crystal; experiment; theory; formation energy from the elements [eV/atom]
tetragonal silver gallium disulfide; formation enthalpy -302.8 kJ/mol (298 K, EMF); PET-OMat-S+D3(BJ) (machine-learned potential); -0.58